Within r²SCAN, a Ga atom (bonded to 5 O; 3.25 Å from the defect) at interstitial H (charge -1; as H on metal; nearest metals Ga at 1.6 Å, Zn at 2.2 Å, Zn at 2.6 Å, Ga at 3.1 Å and Ga at 3.2 Å) in amorphous In-Ga-Zn oxide (In:Ga:Zn = 1:2:1) (remark: such values missed their lab check; a learned potential made the glass; usually not the lowest form at this charge; includes a lasting rearrangement of the glass) is found to have a gallium-71 quadrupolar coupling C_Q of 12.4 MHz and a quadrupole asymmetry parameter η of 0.33.